DFT results

1. Ga$_{0.375}$In$_{0.625}$As/In$_{0.375}$Ga$_{0.625}$As$_{0.3125}$Sb$_{0.6875}$ heterojunction, (001) orientation, at the in-plane lattice constant of In$_{0.625}$Al$_{0.375}$As: HSE06 with spin–orbit coupling electron barrier from the first layer into the second 0.499 eV, hole barrier from the first layer into the second -0.641 eV, theoretical first layer's gap 0.514 eV, theoretical second layer's gap 0.371 eV
2. film of KNiF$_{3}$(100) on Si(110), lattice match 3: r2SCAN+rVV10 work of separation 1.22 J/m², shortest distance across 1.69 Å, interface dipole -0.0228 eV
3. Fm-3m Be2C(111) on F-43m GaAs(111)A, fit 2: r2SCAN+rVV10 work of separation 0.614 J/m², shortest distance across 2.48 Å, interface dipole -0.861 eV
4. film of ThRh$_{3}$(110) on PdS$_{2}$(001): r2SCAN+rVV10 shortest distance across 2.29 Å, interface dipole -0.523 eV
5. amorphous SiO2/HfO2 with an oxide layer of 75% Ge and 25% Ce: DFT-r2SCAN (remark: a learned potential made the glass) threshold shift -0.281 V, added thickness 2.81 Å, energy per cation from its crystalline oxide 0.413 eV
6. film of PtCoO$_{2}$(11$\bar{2}$0) on Zr$_{3}$GeO$_{8}$(101): r2SCAN+rVV10 (remark: this method failed a lab check: work of separation) work of separation 2.40 J/m²
7. film of GaAs(110) on BaSnO$_{3}$(110), lattice match 4: r2SCAN+rVV10 work of separation 1.08 J/m², shortest distance across 1.79 Å, interface dipole -0.0309 eV
8. MoZnAl$_{2}$ [I$\bar{4}$m2, No. 119]: DFT-r2SCAN bulk modulus 152 GPa